According to rVV10, trigonal ordered GaTe₀.₂₅Se₀.₇₅ in P3m1 ([112̄0] axis strained by +2.25%, remaining dimensions unchanged) has a lowest optical-branch frequency at the BZ center (negative for an imaginary mode) of 15.62 cm⁻¹. At the PBE0 level, rhombohedral ZnFe₂HfO₆ in R3 (+2.25% [0001]/[112̄0] shear strain) (remark: doubtful: differences from other cells or methods may come from unequal k-meshes, smearings or other settings) shows a maximum local spin moment of 3.962 Bohr magnetons. At the DFT (PBE) level, monoclinic WS₂ (tungsten disulphide) in P2₁/c (remark: doubtful: it includes the strain energy of another functional's geometry) shows an E − E(P42/mnm) of -106.0 meV per atom. At the GFN1-xTB (tight binding) level, altaite (lead(II) telluride) (-0.5% biaxial strain parallel to (001)) shows an energy relative to the unstrained structure of 1.475 meV per atom and a mean in-plane stress (negative in compression) of -1.580 GPa.